{"compound": "cubic antiperovskite Mg3SbN", "system": "(110) surface plane", "method": "r2SCAN+rVV10", "surface energy [J/m²]": 1.24}
{"compound": "orthorhombic Li2CaI4", "space_group": "Cmmm", "system": "(110) surface plane", "method": "r2SCAN+rVV10", "surface energy [J/m²]": 0.18}